Simulation summary

(100)-oriented ZrRhCuSi2 surface (I-4m2), 7.5 Å slab
functional: r2SCAN meta-GGA
work function Φ: 4.4 eV

(010)-oriented Ta11Nb surface (Cmmm), 20.9 Å slab
functional: optPBE-vdW
work function Φ: 4.9 eV

RuAl8, (100) thin film, approximately 13 Å thick, {110} in cubic notation
functional: r2SCAN meta-GGA
work function Φ: 4.0 eV

(100)-oriented CaPt2GeSi surface (P4/nmm), 12.7 Å slab
functional: r2SCAN meta-GGA
work function Φ: 4.0 eV

Ti3MoPt (Cmcm), (001) surface, 6.6 Å film
functional: r²SCAN+SOC
work function Φ: 4.5 eV

(10-10)-oriented Pt5Ni surface (P-62m), 8.1 Å slab
functional: r2SCAN meta-GGA
remark: doubtful
work function Φ: 5.1 eV

(110)-oriented FeCo2Ni surface (P4mm), 3.5 Å slab
functional: BEEF-vdW
work function Φ: 4.8 eV

TiVGe (I4/mmm), (001) surface, 20.8 Å film
functional: r2SCAN meta-GGA
work function Φ: 3.5 eV